Crystal  Symmetry  Case  Method  Remark  Pt self-force constant along the softest principal axis [eV/Å²]  Middle eigenvalue of the on-site force-constant matrix of Pt [eV/Å²]  Maximum principal value of the onsite force-constant tensor Φ$_{ii}$ of the platinum atom [eV/Å²]
ZnInGaO$_{4}$ (zinc indium gallium oxide)  R3m, #160  Pt-for-Ga substitution, off-center platinum in the -1 charge state, ordered host model  hybrid DFT (HSE06)  its small supercell probably lowers the symmetry  11.0  32.0  35.0